Within r2SCAN with HSE06 band edges, silicon at the zinc position in zinc blende SZn (in the growth that favours it most, with chemical potentials relative to the elements of 0 eV for Si and -0.83 eV for Zn) (remark: not checked against measurements) is found to have a charge-state +2 formation energy (E_F at the VB maximum) of -2.03 eV, a charge-state +1 formation energy (E_F at the VB maximum) of 0.39 eV, a charge-state 0 formation energy (E_F at the VB maximum) of 2.61 eV, a charge-state -1 formation energy (E_F at the VB maximum) of 6.06 eV, a charge-state -2 formation energy (E_F at the VB maximum) of 9.69 eV and a defect formation energy E^f for a mid-gap Fermi level of 1.35 eV.

Within LAK on r2SCAN geometries, an O atom (bonded to 2 In and 2 Zn; 2.62 Å from the defect) at an O vacancy holding one H (charge -1; as H on metal; the missing O was bonded to 1 In and 2 Zn; nearest metals Zn at 1.6 Å, Zn at 1.8 Å, In at 1.8 Å, In at 2.8 Å and Zn at 2.8 Å) in amorphous In-Ga-Zn-O (In:Ga:Zn = 1:1:4) (remark: such values missed their lab check; a learned potential made the glass; metals trap two of the electrons, and in HSE06 such forms are almost never as stable as charge +1) is found to have a ¹⁷O QCC (C_Q) of -2.09 MHz.

Within PBEsol on HSE06 geometries, Ga on Si's site next to a vacancy of Si in zinc-blende SiGe [F-43m] (an ordered alloy, charge 0, spin 1/2, about C1 symmetry, nucleus: Si with 4 Ge at 2.39 to 2.41 Å, 2.4 Å from the atom with the most spin) (remark: the isotropic part lacks core polarization) is found to have an isotropic hyperfine interaction with the ²⁹Si nucleus of -8.56 MHz and a ²⁹Si dipolar hyperfine coupling T (A∥ = a_iso + 2T) of -3.45 MHz.

Within HSE06 on r2SCAN geometries, an O atom (bonded to 3 Ga at 1.84 to 1.90 Å) in amorphous In-Ga oxide (In:Ga = 1:5) (defect-free, quenched sample 6) (remark: such values missed their lab check; a learned potential made the glass) is found to have a ¹⁷O QCC (C_Q) of 6.17 MHz.

One CH4 molecule in hydrogenated amorphous silicon carbon nitride (SiCN:H) with 21 at.% H (model composition Si46N32C26H28) (at one cell's bottleneck, in a ring of 10 Si, 6 C and 4 N atoms, centred 1.82 Å from the nearest atom of the undisturbed glass, closest contact H to H 1.73 Å) was studied in rev-vdW-DF2 on r2SCAN+rVV10 geometries (remark: not checked against measurements; the glass is a bond-switching model; for the intact gas, which may also react with the glass), where its E_a for permeation (highest transition state on the easiest route through the glass vs. the free gas) equals 1.10 eV.

CoCp2 adsorbed on bare Ta(110) (coverage 0.81 per nm², reacted: split into CoC10H9 (on Ta) and H (on Ta), 3 Co-C and 2 C-H bonds opened and 1 Co-H bond formed) was studied in vdW-DF2 (remark: the same calculation in r2SCAN+rVV10 missed its lab check; other products may be lower), where its reactive adsorption energy E_ads vs. gas-phase adsorbate (more negative = stronger binding) equals -3.09 eV.

Within rev-vdW-DF2 on r2SCAN+rVV10 geometries, the reaction Si-N + HBr → Si-Br + H-N of one molecule with one Si-N bond in vitreous Si4O5N2 (at one 1.73 Å bond picked as typical, with the attacked Si bonded to 3 O and 1 N, and the leaving N to 3 Si at angles of 111° and 117° to the bond) (remark: the same calculation in r2SCAN+rVV10 missed its lab check on reaction energies; a learned potential made the glass; the attacked bond doesn't fully break) is found to have a reaction energy relative to the gas-phase molecule and the pristine glass (negative = exothermic) of 1.87 eV.

Within r²SCAN, an In-vacancy defect near the interface of pseudomorphically strained In0.5Ga0.5As on InP(001) (5.1 Å into the In0.5Ga0.5As from interface 1, at a site bonded to 4 As) (remark: one site in one model; the same calculation in HSE06 missed its lab check) is found to have a Hubbard U of the defect level, U_eff, with q = -2 as the middle charge state of 0.23 eV.

the antipolar Pbca phase of Hf0.5Zr0.5O2 (clamped to the polar phase's (011) plane at -1% biaxial strain, in its own lowest orientation, one quasi-random Hf16Zr16O64 cell) was studied in r2SCAN+rVV10, where its volume per cation equals 32.98 Å³ and its half the trace of the in-plane stress tensor (tensile positive) equals -3.3 GPa.

An N atom (bonded to H and 2 Si, and to Ge of the surface) of intact adsorbed SiMe3(NHSiMe3) on unpassivated germanium (100) in the p(2×2) tilted-dimer structure (coverage 0.78 per nm²) was studied in r2SCAN+rVV10, where its internuclear distance of the nitrogen-hydrogen bond equals 1.03 angstrom, its internuclear distance of the nitrogen-silicon bond equals 1.83 angstrom, its N(adsorbate)-Ge(surface) bond distance equals 2.22 angstrom and its height relative to the topmost heavy atom of the surface before adsorption equals 1.7 angstrom.

the cleavage of adsorbed SiH4 to adsorbed SiH3 plus adsorbed H on Ru/Si-terminated CsCl-type RuSi(110) precovered to 16.5 Ru per nm² (0.97 nm² cell) was studied in harmonic transition-state theory on optB88-vdW//rev-vdW-DF2 (remark: the same calculation in rev-vdW-DF2 missed its lab check on clean surfaces' barriers; the program warned about an electronic state; no saddle, as the path falls straight to the products; may be too fast, as any rise to the separated fragments isn't counted; a reactant or product has no intact minimum; further bonds break past the saddle), where its log10(k_rev/s⁻¹) at 300 °C, per site at unit coverages equals 11.3.

Within r²SCAN, an O atom (bonded to 4 In; 2.94 Å from the defect) at interstitial H (charge +1; as a hydroxyl; nearest metals In at 2.3 Å, In at 2.6 Å, In at 2.7 Å, In at 2.7 Å and Ga at 3.0 Å) in amorphous In-Ga oxide (In:Ga = 2:1) (remark: such values missed their lab check; a learned potential made the glass; the sign means little, as η is near 1) is found to have a ¹⁷O QCC (C_Q) of -1.70 MHz and a η (EFG) of 0.98.

thermal ALD of NiSi on Ni/Si-terminated NiSi(010) (axes b < a < c) from Ni(EtCp)2, then SiH3N(CH3)2 (doses: 10 Pa for 2 s then 100 Pa for 10 s, with 5 s purges) was studied in a mean-field microkinetic model on r2SCAN+rVV10//rev-vdW-DF2 (worse than guessing on published processes) (remark: this model missed its lab check; growth from the precursor alone may be false; the model has no sink for the precursor's carbon, so any that stays limits growth; no growth of NiSi, with solid Si3N4 favoured; that may be false, as this functional puts deposition too far uphill), where its net areal density of Ni atoms added per cycle at 100 °C equals 0.00 atoms/nm² and its net areal density of Si atoms added per cycle at 100 °C equals 0.00 atoms/nm².

Within r2SCAN ΔSCF on r2SCAN+rVV10 geometries, a surface Hf atom (bonded to 5 O and 2 F, and to F of the adsorbate; 1.5 Å below the adsorbate-free surface's top heavy atom) beside intact adsorbed MoF6 on fluorinated monoclinic HfO2(001), with 7.6 bridging F per nm² (coverage 0.95 per nm²) (remark: its lab check passed, but had no case like this; one of several forms of this termination; the surface is metastable, as it has a lower form; partly dissociated, with a bond stretched by over 18%; its calibration, in a metal, may not carry over; at best metastable, as a reacted form is lower; less sure for a transition metal in a compound) is found to have an E_B(Hf 4f7/2) (adsorbate-free surface E_vac = 0, calibrated to one experimental line) of 23.26 eV.

Be on B's site next to N on B's site in h-BN [P63/mmc] (at the measured lattice, charge -1, atom: N with 2 B at 1.40 Å and 1 Be at 1.54 Å, 1.5 Å from the defect) was studied in r2SCAN ΔSCF (remark: such values missed their lab check), where its N 1s binding energy shift with respect to the pristine bulk equals -2.45 eV, its N 1s BE shift due to initial-state effects, relative to the perfect lattice equals -2.46 eV and its final-state contribution to the N 1s core-level shift relative to the perfect crystal equals 0.01 eV.

Within LAK on r2SCAN geometries, an O atom (neighbours In at 2.22 Å (which has 6 O), In at 2.22 Å (5 O), In at 2.25 Å (6 O), In at 2.29 Å (5 O); 2.43 Å from the defect) at an O vacancy (charge +2; the missing O was bonded to 3 In; nearest metals In at 2.3 Å, In at 2.4 Å, In at 2.4 Å, In at 3.2 Å and In at 3.5 Å) in amorphous In-Zn mixed oxide with a molar In-to-Zn ratio of 5:1 (remark: such values missed their lab check; a learned potential made the glass) is found to have a ¹⁷O QCC (C_Q) of -2.70 MHz and a η (EFG) of 0.63.

Within binary-encounter-Bethe (BEB) theory on G0W0 levels//ωB97X-D3(BJ), gaseous ZnMe(NEt2) (name: (diethylamido)(methyl)zinc) (remark: not checked against measurements) is found to have an electron impact energy at maximum σ_ion of 78 eV.

A surface Si atom (bonded to 3 Si, and to F of the adsorbate; 2.8 Å below the adsorbate-free surface's top heavy atom) beside reacted NF3 (split into N (on Si) and 3 × F (on Si)) on Si(100)-2×1 surface saturated with H–Si–Si–NH2 dimers, all oriented the same way within a row (coverage 0.85 per nm²) was studied in r2SCAN+rVV10 (remark: other products may be lower), where its shortest Si–Si bond equals 2.35 angstrom, its largest bond length d(Si–Si) equals 2.41 angstrom and its distance from surface Si to the bonded F atom of the adsorbate equals 1.65 angstrom.

Within r2SCAN+rVV10//rev-vdW-DF2, BH3* decomposition to BH2* and H* on the (111) face of rhodium carrying 1.9 acetylacetonate groups per square nanometer (1.57 nm² cell, acac: acetylacetonate) (remark: the same calculation in rev-vdW-DF2 missed its lab check on clean surfaces' barriers; the slab's lower magnetic state isn't used) is found to have a forward activation barrier from the adsorbed reactant of 0.06 eV and a reverse reaction barrier with respect to separately adsorbed products of 0.18 eV.

Strontium at the gallium position in ordered Ga0.25Al0.75P [No. 215] (an ordered alloy) was studied in DD-RSH-CAM, where its shortest Sr–P bond length, q = +1 equals 2.82 angstrom, its off-center distance of the Sr dopant, charge state +1 equals 0.50 angstrom, its shortest Sr–P bond length, q = 0 equals 2.78 angstrom, its off-center distance of the Sr dopant, charge state 0 equals 0.38 angstrom, its shortest Sr–P bond length, q = -1 equals 2.77 angstrom and its off-center distance of the Sr dopant, charge state -1 equals 0.08 angstrom.

Bismuth at the silicon position in low quartz (O2Si) (charge 0, spin 1/2, about C1 symmetry, nucleus: O with 2 Si at 1.59 to 1.60 Å, 2.54 Å from the atom with the most spin) was studied in DD-PBE0 on HSE06 geometries, where its isotropic hyperfine parameter a for ¹⁷O equals -8.69 MHz, its ¹⁷O dipolar hyperfine coupling T (A∥ = a_iso + 2T) equals -2.09 MHz, its ¹⁷O C_Q equals -5.27 MHz and its Voronoi spin population of the atom equals 0.011 electrons.

a bilayer of BiTeCl (Cl-Bi-Te from the bottom) on BiTeCl (Te-Bi-Cl from the bottom) in AbC AbC stacking (sites lettered from the bottom, anions in capitals) was studied in rev-vdW-DF2 (remark: not checked against measurements), where its valence band edge E_v relative to the vacuum above the top surface equals -5.998 eV.

A lithium–tin defect pair (Li_Zn–Sn_In) in GaInO4Zn [No. 10] (with its cations ordered, on the In site with 6 O neighbours at a mean 2.19 Å, net spin 2 μB at charge +2 and 1 μB at charge +1) was studied in HISS (remark: the pair isn't bound at some charges; such values missed their lab check), where its classical (Franck-Condon) emission energy for radiative electron capture at charge +2 equals 2.17 eV and its vertical photoionization energy for hole emission from charge state +2 equals 1.87 eV.

Within RPBE//rev-vdW-DF2, TiBr4 adsorbed on Al-terminated γ-TiAl(110) precovered with 3.7 CH3CH(CH2)CH3 per nm² (1.37 nm² cell) (remark: may include a further rebuilding of the surface; a rough estimate, and no saddle) is found to have a molecular penetration barrier of the covering layer, gas-phase reference of 3.32 eV.